{"formula": "an O vacancy near the interface of amorphous La2O3 on amorphous SiO2", "case": "1.8 Å into the amorphous La2O3 from interface 1", "xc": "HSE06", "remark": "one site in one model; shallow levels aren't counted; the defect moves or rebonds away from this site; a lower structure may be missing", "stable defect charge at EF − EV = 0, with EV that of a-La2O3 [e]": 2, "most stable charge state when EF lies at the CBM of a-La2O3 [e]": 0.00}